First-principles data

1. Lu₃Th₇Pt₇Au₃Pb₇Sn₃ [R3m, No. 160]: r²SCAN+rVV10 magnetic moment 0.0 μB per atom
2. BaAgCuTe₂ [P3m1, No. 156]: HSE06+D3 calculated least direct gap 1.90 eV, calculated band gap with spin-orbit coupling 1.53 eV, density 6.74 g/cm³, energy above competing phases 95 meV/atom
3. ZnH(OH) [Pnma], (100) surface: r²SCAN surface energy 0.1 J/m²
4. Ni3CoTe8 [Pmma]: r²SCAN shear modulus 18 GPa, Young's modulus 47 GPa